DFT results

Within DFT-LDA, a (001) SrTiO3/SrHfO3 perovskite SL (3/1 cation-layer sequence, fully relaxed, Pc symmetry, pseudocubic axes ordered a ≤ b) (remark: the same calculation in PBEsol on the r2SCAN+rVV10 structure missed its lab check) is found to have an optical relative permittivity parallel to a of 5.71, a high-frequency relative permittivity ε∞ in the b direction of 5.71 and a c-axis electronic dielectric constant of 5.74.
Within DFT-LDA, perovskite CaTiO3 with 1 Zn for Ti and 2 Ta for Ti in 8 formula units (lowest arrangement found, stress-free, space group P1, pseudocubic axes a ≤ b ≤ c) (remark: the same calculation in PBEsol on the r2SCAN+rVV10 structure missed its lab check) is found to have an optical relative permittivity parallel to a of 5.70, a high-frequency relative permittivity ε∞ in the b direction of 5.71 and a c-axis electronic dielectric constant of 5.58.